Simulation summary

Crystal; Theory; Remark; Result
reaction CH₂NH(a) → CHNH(a) + H(a) on PtSi(011), Si termination, b < a < c axis convention; rev-vdW-DF2; this method missed its lab check; "activation energy (E_a) relative to the adsorbed reactant state 1.14 eV; transition-state level on the energy profile, with the gas-phase reactant as zero -0.88 eV"
the reaction Rh(C2H5)Cl2* → RhCl2* + C2H5* on Rh(111); r2SCAN+rVV10//rev-vdW-DF2; "the same calculation in rev-vdW-DF2 missed its lab check; the slab's lower magnetic state isn't used"; activation energy (E_a) relative to the adsorbed reactant state 0.50 eV
the reaction SiCl2N(CH3)2* → SiClN(CH3)2* + Cl* on Ni/Si-terminated NiSi(111); optB88-vdW//rev-vdW-DF2; the same calculation in rev-vdW-DF2 missed its lab check; activation energy (E_a) relative to the adsorbed reactant state 0.88 eV
SiF(CH₃)₂* → Si(CH₃)₂* + F* on Ru(0001); RPBE//rev-vdW-DF2; -; activation energy (E_a) relative to the adsorbed reactant state 0.94 eV